Simulation summary

DD-PBE0 on HSE06 geometries run on monoclinic HfO₂ (space group No. 14), Sc(Hf)-C(O) complex, charge 0, spin 1/2, on the O site with 3 Hf at a mean 2.08 Å, about C1 symmetry, nucleus: Hf with 6 O at 2.01 to 2.29 Å and 1 C at 2.49 Å, 2.49 Å from the atom with the most spin (remark: the isotropic part lacks core polarization) finished: isotropic hyperfine coupling constant of ¹⁷⁷Hf = 82.3 MHz, dipolar ¹⁷⁷Hf hyperfine coupling constant T (A∥ = a_iso + 2T) = 6.92 MHz